{"formula": "O diffusion along the Σ13 (510)[001] symmetric tilt grain boundary in fcc Cu", "xc": "DFT-PBEsol", "remark": "the same calculation in r2SCAN missed its lab check", "segregation energy from its most stable site in bulk Cu (negative if bound) [eV]": -1.32}